Computed values

GdPt4In (F-43m), (211) surface | r2SCAN | surface energy: 1.42 J/m2
Nb12InSn3 (Pmmm), (110) surface | PBEsol | surface energy: 2.23 J/m2
defect chalcopyrite zinc indium telluride, (103)-oriented surface | r2SCAN+rVV10 | surface energy: 0.52 J/m2
HfZr2N4 (Pnma), (302) surface | r2SCAN | surface energy: 1.57 J/m2
CrTa₂B₂ (P4/mbm), (301)-oriented surface, no spin | r2SCAN+rVV10 | surface energy: 4.24 J/m2
12R-FeLiRb₂F₆ (R3̄m), (011̄8)-oriented surface | r2SCAN+U | surface energy: 0.45 J/m2
MnZn₁₂Cd₃Se₁₆ (I4̄3m), (211)-oriented surface | r2SCAN | surface energy: 0.61 J/m2
NiTeO₄ (P2₁/c), (111̄)-oriented surface | r2SCAN | surface energy: 1.03 J/m2